Compound; Symmetry; System; Theory; Energy relative to the R3m structure [meV/atom]
4H-SiC; P63mc, #186; starting from the P63mc structure; DFT (r2SCAN); 0.15